First-principles data

r2SCAN+SOC predicts that MoRh6Ga (space group P4/mmm) (under uniaxial strain of -1.2% in the [100] direction) has a density of states within about 0.2 eV of the Fermi level of 0.610 states/eV per atom.